formula; system; method; remark; log10 of the forward rate constant in s⁻¹ (200 °C); log10 of the forward rate constant in s⁻¹ (300 °C); log10 of the forward rate constant in s⁻¹ (400 °C)
the reaction Ru(chd)(CO)3* → Ru(CO)3* + chd* on Ru(10-15) precovered with 5.9 CO per nm²; 1.69 nm² cell, chd: 1,3-cyclohexadiene; harmonic transition-state theory on RPBE//rev-vdW-DF2; "the barrier may be far too high, as the path may not begin at the reactant's lowest pose; may be too fast, as any rise to the separated fragments isn't counted; DFT didn't follow the whole path"; -7.0; -3.2; -0.6